Calculated properties

## SbSBr [P21/m], gap: own, wavelength: 589, thickness: 500
r2SCAN+D4 results
birefringence at 589 nm: 0.858

## Cu2ZrCl6 [Cm]
an independent-particle absorption spectrum (r2SCAN+rVV10, shifted to HSE06's gap) results
birefringence at 589 nm: 0.246
refractive index at a wavelength of 589 nm: 2.12
theoretical optical absorption edge minus bandgap: 0.15 eV

## CsBr2F [P4/mmm, no. 123]
an independent-particle absorption spectrum (r2SCAN+rVV10, shifted to HSE06's gap) results
birefringence at 589 nm: 0.937
theoretical optical absorption edge minus bandgap: 0.92 eV